First-principles data

Q: What does TPSS give for 4H-CSi (initial space group P63mc, form 1) (remark: doubtful: it includes the strain energy of another functional's geometry)?
A: The ΔE (vs. R3m phase) is -0.01 meV/atom.